## LaPdHg (P31m), Hg_Pd⁰ (next to 6 Hg and 3 La), supercell size: 27 atoms, reference: pure elements
HSE results
remark: doubtful: it includes the strain energy of another functional's geometry
E_form: 0.9 eV

## In₆P₅As (C2), As_P⁰ (site 3 of 3), supercell size: 36 atoms, reference: pure elements
GGA-PBEsol results
E_form: 0.1 eV

## Ta₂Mo₂Se₅Te₃ (P3m1), Ta_Mo⁰ (next to 6 Se), supercell size: 36 atoms, reference: pure elements
GGA-PBEsol results
remark: doubtful: it includes the strain energy of another functional's geometry
E_form: -0.7 eV

## MnCo₃Ga₂ (P-3m1), V_Ga⁰ (site 3 of 3), supercell size: 36 atoms, reference: pure elements
r²SCAN results
remark: doubtful
E_form: 3.1 eV

## Rh₂AgZn₃ (P4/mmm), Ag_Zn⁰ (next to 4 Ag, 4 Rh and 6 Zn), supercell size: 24 atoms, reference: pure elements
MACE-MPA-0 (machine-learned potential) results
E_form: 1.2 eV

## Sc₂Zr₂BiAs (I4mm), Zr_Sc⁰ (9-fold site), supercell size: 30 atoms, reference: pure elements
r2SCAN+SOC results
E_form: 0.2 eV

## Mg₇CuO₈ (P4/mmm), Mg_Cu⁰, supercell size: 64 atoms, reference: pure elements
GGA-PBEsol results
E_form: -4.2 eV

## ScRh₆As₄ (P-6m2), V_Rh⁰ (4-fold site), supercell size: 33 atoms, reference: pure elements
TPSS results
remark: doubtful: it includes the strain energy of another functional's geometry
E_form: 0.8 eV

## VCuGa₂ (P4/mmm), Cᵢ⁰, supercell size: 32 atoms, reference: pure elements
r²SCAN results
remark: doubtful
E_form: 1.6 eV

## PbSnSSe (P2/m), Pbᵢ⁰, supercell size: 32 atoms, reference: pure elements
MACE-MPA-0 (machine-learned potential) results
E_form: 1.8 eV

## NiAg₅Cu₆Sn₄ (Pm), V_Sn⁰ (next to 8 Ag and 4 Cu), supercell size: 32 atoms, reference: pure elements
GGA-PBEsol results
E_form: 1.2 eV

## K₂NbCl₆ (P4/mnc), V_Nb⁰, supercell size: 36 atoms, reference: pure elements
rev-vdW-DF2 results
remark: doubtful: it includes the strain energy of another functional's geometry
E_form: 5.2 eV

## Hf₂IrAl₃ (R-3m), Hf_Al⁰, supercell size: 24 atoms, reference: pure elements
r²SCAN results
E_form: 1.5 eV

## HfV₆Ga₆ (Immm), v_Ga⁰ (7-fold site), supercell size: 26 atoms, reference: pure elements
r²SCAN results
E_form: 2.6 eV

## Al2BP3 (Cm), neutral B vacancy (site 2 of 2), 72-atom cell, from the pure elements
PET-OMat-S (machine-learned potential) results
E_form: 2.4 eV

## Cd₄SSe₂Te (R3m), Fᵢ⁰, supercell size: 48 atoms, reference: pure elements
SevenNet-l3i5+D3(BJ) (machine-learned potential) results
E_form: -2.3 eV

## Al2MnWO8 (Cmmm), neutral Mn-on-Al antisite, 48-atom cell, from the pure elements
GGA-PBEsol results
E_form: 3.2 eV

## YbGa₂Al₂ (I4/mmm), V_Ga⁰, supercell size: 25 atoms, reference: pure elements
HSE results
remark: doubtful: it includes the strain energy of another functional's geometry
E_form: 0.6 eV

## Nb₄C₂SiSn (P-6m2), Nb_Si⁰, supercell size: 32 atoms, reference: pure elements
r2SCAN+SOC results
E_form: 2.9 eV

## ZrPd₁₄In (P4/mmm), In_Pd⁰ (site 3 of 5), supercell size: 32 atoms, reference: pure elements
r2SCAN+D3(BJ)-ATM results
E_form: -1.9 eV

## Co8Pt (I4/mmm), neutral Co vacancy (next to 10 Co and 2 Pt), 27-atom cell, Co-rich
HSE results
remark: doubtful: it includes the strain energy of another functional's geometry
E_form: 0.8 eV

## Zr₃Ge₃N₈ (Imm2), Liᵢ⁰, supercell size: 28 atoms, reference: pure elements
DFT-LDA results
remark: doubtful: it includes the strain energy of another functional's geometry
E_form: -1.1 eV

## Ba₃CaSn₂O₉ (P-3m1), V_Ba⁰ (site 2 of 2), supercell size: 30 atoms, reference: pure elements
HSE results
remark: doubtful: it includes the strain energy of another functional's geometry
E_form: 10.8 eV

## Ca₃Mg₇Ag₄ (C2/m), V_Ca⁰ (14-fold site), supercell size: 42 atoms, reference: pure elements
MACE-MPA-0 (machine-learned potential) results
E_form: 1.8 eV

## La₆Sn₂Te₃S (P-1), Hᵢ⁰, supercell size: 36 atoms, reference: pure elements
GGA-PBEsol results
E_form: -0.3 eV

## Ag6Cu5Al (Amm2), neutral Cu vacancy (next to 4 Ag and 8 Cu), 36-atom cell, from the pure elements
r2SCAN+rVV10 results
E_form: 0.8 eV

## Ti₄Pt₄Ge₃Si (Cm), V_Ti⁰ (site 1 of 4), supercell size: 36 atoms, reference: pure elements
MACE-MPA-0 (machine-learned potential) results
E_form: 2.7 eV

## LiScTi₂O₆ (Pmc2₁), Ti_Sc⁰, supercell size: 40 atoms, reference: pure elements
r2SCAN+D3(BJ)-ATM results
E_form: 2.2 eV

## PdSnSe₄, Se_Sn⁰ in a sheet, supercell size: 36 atoms, reference: pure elements
rev-vdW-DF2 results
remark: doubtful: it includes the strain energy of another functional's geometry
E_form: 1.3 eV

## TiRuRhZn (P4mm), neutral Zn-on-Ru antisite, 32-atom cell, from the pure elements
r²SCAN results
E_form: 0.1 eV

## SrI₄ (P-1), Iᵢ⁰, supercell of 30 atoms, under iodine-rich conditions
r2SCAN+D4 results
remark: doubtful: it includes the strain energy of another functional's geometry
E_form: 0.5 eV

## In₂GaAs₂Sb (Pmm2), V_As⁰ (site 3 of 4), supercell size: 24 atoms, reference: pure elements
mBEEF results
remark: doubtful: it includes the strain energy of another functional's geometry
E_form: 2.6 eV